When ordered CoGe0.5Si0.5 [#4] is calculated with DFT (PBEsol), the unit-cell parameter a is 4.475 angstrom, the unit-cell edge length b is 4.476 angstrom, the c-axis lattice parameter is 4.486 angstrom, the density ρ is 8.079 g/cm³, the mean nearest-neighbor separation is 2.321 angstrom and the β (conventional cell) is 90.53 °.